Crystal & Space group & Case & Functional & Result \\
\hline
NbFeBa4O8 & No. 65 & double counting: following, bands: pbesol, kelvin: 600 & PBEsol+DMFT at 600 K, paramagnetic & calculated energy gap of the paramagnetic state from dynamical mean-field theory 2.0 eV; max. long-lived local moment m_z (DMFT, PM phase) 4.71 μ_B; maximum DMFT instantaneous local moment √⟨m_z²⟩ 4.73 μ_B \\
Mo2MgO4 & No. 227 & - & r2SCAN+DMFT at 600 K, paramagnetic & calculated energy gap of the paramagnetic state from dynamical mean-field theory 0.0 eV \\
VCu2O5 & No. 14 & double counting: following, bands: r2scan, kelvin: 600 & r2SCAN+DMFT at 600 K, paramagnetic & calculated energy gap of the paramagnetic state from dynamical mean-field theory 0.0 eV; max. long-lived local moment m_z (DMFT, PM phase) 0.60 μ_B; maximum DMFT instantaneous local moment √⟨m_z²⟩ 0.91 μ_B \\
GaFeMgO4 & No. 91 & double counting: following, bands: pbesol, kelvin: 600 & PBEsol+DMFT at 600 K, paramagnetic & calculated energy gap of the paramagnetic state from dynamical mean-field theory 3.9 eV; max. long-lived local moment m_z (DMFT, PM phase) 4.72 μ_B; maximum DMFT instantaneous local moment √⟨m_z²⟩ 4.74 μ_B \\
V4BaO9 & No. 85 & double counting: following, bands: pbesol, kelvin: 600 & PBEsol+DMFT at 600 K, paramagnetic & calculated energy gap of the paramagnetic state from dynamical mean-field theory 1.29 eV; max. long-lived local moment m_z (DMFT, PM phase) 1.02 μ_B; maximum DMFT instantaneous local moment √⟨m_z²⟩ 1.61 μ_B \\
Y3NiAlTe7 & P63 & - & r2SCAN+DMFT at 600 K, paramagnetic & calculated energy gap of the paramagnetic state from dynamical mean-field theory 0.0 eV \\